First-principles data

harmonic transition-state theory on optB88-vdW//rev-vdW-DF2 gives loss of H from the side group of cyclo[C(C(CH)(CH$_{3}$))CHCHC(CH$_{2}$)CHCH]* to the surface, giving cyclo[C(C(C)(CH$_{3}$))CHCHC(CH$_{2}$)CHCH]* + H*, on Ru(0001) (remark: the same calculation in rev-vdW-DF2 missed its lab check on barriers) a log10 of the forward rate constant in s⁻¹ (200 °C) of 10.9, a log10 of the forward rate constant in s⁻¹ (300 °C) of 11.3, a log10 of the forward rate constant in s⁻¹ (400 °C) of 11.6 and a log10 of the backward rate constant in s⁻¹ (300 °C, per site at unit coverages) of 7.8.